Simulation summary

crystal  space group  system  method  remark  net magnetization [μB per atom]
BaEuAg2Cu2Ge4  C222  +1% uniaxial strain along [001]  HISS  -  0.70
Sr2MnO3  C2/c  -1% biaxial strain in the (001) plane  r2SCAN  not the ground state  0.83
Th<sub>2</sub>FeSnN<sub>2</sub>As<sub>2</sub>  P-4m2, no. 115  -  PBEsol  -  0.24
Au<sub>2</sub>Co<sub>2</sub>TeO<sub>6</sub>  C2/m, no. 12  +4.5% biaxial strain in the (010) plane  LDA+U  -  0.54
Nd<sub>2</sub>MnIr<sub>4</sub>As<sub>3</sub>  P-4m2, no. 115  -  r2SCAN  -  1.04
PuRhIn  P-62m, no. 189  -  BLYP+SOC  not the ground state  1.56
SrBiFeSnO<sub>6</sub>  R3, no. 146  -  MS2  not the ground state  0.10
Fe<sub>3</sub>Cu  Pm-3m, no. 221  -  PBEsol  -  1.52